Calculated properties

Compound  Space group  Theory  Result
AuS$_{5}$SbTa  P-1  r²SCAN+rVV10  mass density 5.85 g/cm³; density of states at the Fermi level 0.11 per eV per atom
Fe$_{2}$Ga  P6$_{3}$/mmc  DFT (r2SCAN)  mass density 7.97 g/cm³; formation energy with respect to competing phases 92 meV/atom; cohesive energy 4.09 eV per atom; density of states at the Fermi level 0.63 per eV per atom